## amorphous InGaZnO4, O atom (neighbours Zn at 1.90 Å (which has 4 O), Zn at 1.93 Å (5 O), In at 2.05 Å (5 O)), defect-free, quenched sample 3, 1 eV broadening, energy scale calibrated to ZnO's measured peak
r2SCAN with half a core hole results
remark: such values missed their lab check; a learned potential made the glass
O K-edge absorption onset at a cross section of 0.25 Mb: 531.48 eV
center of gravity of the O K-edge absorption from 528 to 548 eV: 538.88 eV
position of the 1st of 4 absorption peaks at the O K edge: 534.5 eV
energy position of oxygen K-edge XANES peak 2 of 4: 536.6 eV
energy of the 3rd of 4 peaks in the O K-edge XAS spectrum: 542.0 eV
4th peak energy in O K-XANES (of 4 peaks): 546.2 eV